Computed values

At the r2SCAN meta-GGA level, Lu2AsO2 [I4/mmm] (nonmagnetic calculation) shows an E_f of -2.89 eV atom⁻¹.
According to HSE06 hybrid DFT, Si3H(NH2)NCl7 [P1] has a computed bandgap of 6.10 eV.
At the PET-MAD, harmonic (on a structure that the potential relaxed and DFT didn't) level, Tl2HgSe4 [Cmc2_1] shows a frequency of the softest zone-centre optic mode with a machine-learning interatomic potential (negative when imaginary) of 21 1/cm, a highest Γ-point phonon frequency without LO-TO splitting (machine-learning potential) of 182 1/cm, a lowest phonon frequency at cell-doubling wavevectors from a machine-learning potential (negative if imaginary) of 18 1/cm, a most negative phonon frequency (MLIP, 0 if no imaginary modes) of 0 1/cm, an upper limit of the phonon spectrum predicted by an ML potential of 187 1/cm and a ⟨ωph⟩ (ML potential) of 106 1/cm.
At the r2SCAN meta-GGA level, CsTiVF6 [F-43m] shows an E_f of -3.28 eV atom⁻¹.
According to PBE0, LiAl(PO4)F [P-1] has a PBE0 band gap of 8.92 eV.
At the HSE06 hybrid DFT level, HfTeSe2 [P2_1/m] shows a computed lowest direct bandgap of 0.34 eV.
According to GGA-PBE, Eu2AlTaO6 [I4/m] has a mass per unit volume of 8.42 g/cc, an energy relative to the most stable decomposition products of -17 meV per atom and an atomization energy per atom of 6.43 eV atom⁻¹.
According to r2SCAN+rVV10, Bi3NF6 [Pbcm] has a computed bandgap of 2.32 eV.
According to r2SCAN meta-GGA, Ta3N2 [Cmcm] has an E_f of -0.85 eV atom⁻¹.
At the r2SCAN meta-GGA level, Sr2Mn2As2O [Pccm] shows a mass per unit volume of 4.66 g/cc, an energy relative to the most stable decomposition products of 59 meV per atom and an atomization energy per atom of 4.12 eV atom⁻¹.
At the r2SCAN meta-GGA level, Nb2W5Co6 [R3m] shows an E_f of 0.03 eV atom⁻¹.
According to r2SCAN meta-GGA, Ti2SiB2 [P6_3/mmc] has a mass per unit volume of 4.28 g/cc, an energy relative to the most stable decomposition products of 96 meV per atom, an atomization energy per atom of 6.18 eV atom⁻¹ and a total density of states (TDOS) at EF of 0.23 per eV per atom.
At the GGA-PBE level, sodium triborate (NaB3O5) [Cc] (nonmagnetic calculation) shows a mass per unit volume of 1.62 g/cc and an atomization energy per atom of 6.28 eV atom⁻¹. Measurements on (Na2O)0.25(B2O3)0.75 (alloy, amorphous) find a density of 2.266 g/cm³ (annealed glass, batch composition, Archimedes in kerosene).
At the r2SCAN meta-GGA level, bridgmanite (magnesium metasilicate) shows a magnetic moment per atom of 0.00 Bohr magnetons per atom.
According to r2SCAN meta-GGA, LaAuZn [Pnma] has a magnetic moment per atom of 0.00 Bohr magnetons per atom.
According to r2SCAN+U+rVV10, vanadium(III) bromide (VBr3) [C2/c] has an E_f of -1.02 eV atom⁻¹. When VBr3 (R-3) is measured, the formation enthalpy is -433.5 kJ/mol (298 K).